DFT results

At the rev-vdW-DF2 level, Al-precovered Mo(110) (14.3 Al per nm²) with adsorbed MoO2F2 (1.12 nm² cell) (remark: this method missed its lab check on clean surfaces; an adsorbed state may be short-lived; it may split as it lands) shows an adsorption energy (negative if bound) of -3.26 eV and a change in adsorption energy from the clean surface (positive if weaker) of 0.80 eV.
At the RPBE//rev-vdW-DF2 level, chd adsorbed on Ir(111) precovered with 1.9 (Cp) per nm² (1.61 nm² cell, chd: 1,3-cyclohexadiene) (remark: the same calculation in rev-vdW-DF2 missed its lab check on clean surfaces; the layer has a lower arrangement that the search missed) shows an adsorption energy (negative if bound) of -0.20 eV.
According to optB88-vdW//rev-vdW-DF2, adsorbed O2 on Ru(0001) with preadsorbed CH3 at 5.9 per nm² (1.02 nm² cell) (remark: the same calculation in rev-vdW-DF2 missed its lab check on clean surfaces; an adsorbed state may be short-lived) has an adsorption energy (negative if bound) of -2.51 eV.
According to RPBE-D3//r²SCAN+rVV10, O3 adsorbate on bixbyite Y2O3(111) bearing 9.3 F per nm² from fluorination (coverage 0.52 per nm², intact) (remark: not checked against measurements; the gap nearly closes, so it's sensitive to the cell and method; one of several forms of this termination) has an adsorption energy (negative if bound) of -0.42 eV.
At the optB88-vdW//rev-vdW-DF2 level, Al(CH3CH(CH2)CH3)3 adsorbed on Al/Ni-terminated NiAl(110) precovered with 1.2 acac per nm² (1.64 nm² cell, acac: acetylacetonate) (remark: the same calculation in rev-vdW-DF2 missed its lab check on clean surfaces) shows an adsorption energy (negative if bound) of -1.49 eV.
At the RPBE//rev-vdW-DF2 level, SiHCl3 on the Si-terminated (10-12) surface of NbSi2 precovered with 11.7 F/nm² (1.53 nm² cell) (remark: the same calculation in rev-vdW-DF2 missed its lab check on clean surfaces; the surface itself rearranges; the layer rearranges into a lower form than its reference; may include a further rebuilding of the surface) shows an adsorption energy (negative if bound) of 0.22 eV.